Calculated properties

Crystal	Symmetry	Method	Remark	Magnetic moment [μB per atom]
Rh3Zn4 intermetallic	R-3	DFT (r2SCAN)	-	0.00
Mn2Fe3Ga3	Pmmm	DFT (r2SCAN)	-	1.69
Ge2Te3	R-3m	r2SCAN+D4	-	0.00
NiIr3Si4 (nickel iridium silicide)	Pm	DFT (r2SCAN)	-	0.00
Ru4ZnGa2Sn intermetallic	P4/mmm	r2SCAN+rVV10	the magnetic order is undecided	0.11
ordered In0.25Ga0.75Te	Pm	r2SCAN+rVV10	-	0.00
Cu16Zn8ThGe7S32	P-42m	B3LYP	-	0.00
ε-titanium monoxide	-	DFT (r2SCAN)	-	0.00
Ba3Cu4Si2 (barium copper silicide)	Cmmm	DFT (r2SCAN)	-	0.00
Sr4ThO4N	I4/mmm	r2SCAN+rVV10	-	0.00
Tm12SbTe20	P2/m	r2SCAN+rVV10	4f moments left out	0.00
Ba3Ti3O6(BO3)2	P31m	DFT (r2SCAN)	-	0.00